Calculated properties

1. ZnTe (F-43m) with Sb on 1.56% of the Te sites (2.8×10²⁰ cm⁻³), periodic array of neutral dopants, at the undoped r2SCAN+rVV10 lattice, no spin-orbit coupling: TASK on r2SCAN geometries (remark: not checked against measurements; its carriers are neither clearly free nor bound) conduction-band shift ΔEc relative to the undoped crystal, aligned at the host cores 0.026 eV, remaining spectral weight at the bottom of the conduction band 98 %, proportion of the CBM wavefunction residing on Sb 0.4 %
2. surface-bound AlCl2F on aluminum-terminated NiAl(100): rev-vdW-DF2 adsorption zero-point energy difference, adsorbed minus free state 0.01 eV, q_Bader(ads) -1.41 e, work-function difference between the surface with and without the adsorbate, one adsorbate per 1.0 nm² 0.66 eV, ω_max of the adsorbate (harmonic) 538 1/cm
3. adsorbate-free Co(0001), Ga atom (in ClGa; bonded to Cl, and to 3 Co of the surface) of reacted GaCl3 (split into ClGa (on Co) and 2 × Cl (on Co)), coverage 1.19 per nm²: r2SCAN+rVV10 (remark: other products may be lower) Ga-Cl bond distance 2.12 Å, smallest r(Ga–Co) to a substrate atom 2.40 Å, Ga-Co bond length to surface (max) 2.41 Å, height above the topmost non-hydrogen atom of the adsorbate-free surface 1.9 Å
4. C on O's site with added H near the interface of amorphous Al2O3 on amorphous InGaZnO4, 6.9 Å into the amorphous InGaZnO4 from interface 1: HSE06 (remark: one site in one model; includes a wider rearrangement of the stack; an unsure charge correction; the passivant doesn't stay bonded at the defect; its depth differs with its charge; not checked against measurements) energy change on passivation, atoms exchanged with H2 molecules, Fermi level at midgap of amorphous InGaZnO4 (negative if exothermic) -1.99 eV